## TaSeS (Pnma)
r²SCAN+rVV10 results
magnetic moment: 0.00 μB/atom

## trigonal LiRu9 (P-3m1, No. 164)
r²SCAN results
magnetic moment: 0.00 μB/atom

## trigonal MgScTa2N4 (P-3m1, No. 164)
r²SCAN results
magnetic moment: 0.00 μB/atom

## Nb2CTeSe (P321)
r²SCAN+rVV10 results
magnetic moment: 0.00 μB/atom

## TiMnGe (P-62m)
r²SCAN results
magnetic moment: 0.86 μB/atom

## rhombohedral CaHf2(CN2)2N2 (R-3m, No. 166)
r²SCAN results
magnetic moment: 0.00 μB/atom

## rhombohedral CsAc3Sb2Te2 (R-3m, No. 166)
r²SCAN+rVV10 results
magnetic moment: 0.00 μB/atom

## Ni2PtB3 (Cmcm)
r²SCAN results
magnetic moment: 0.00 μB/atom

## rhombohedral CoSc3O6 (R-3, No. 148)
r²SCAN results
magnetic moment: 0.00 μB/atom

## Ca3EuSe2S2 (I4/mmm)
r²SCAN+rVV10 results
remark: the magnetic order is undecided
magnetic moment: 0.88 μB/atom

## trigonal W7Re2B4C7 (P3m1, No. 156)
r²SCAN results
magnetic moment: 0.00 μB/atom

## Ce4FeCo3Si4 (P-42m)
r²SCAN results
magnetic moment: 0.23 μB/atom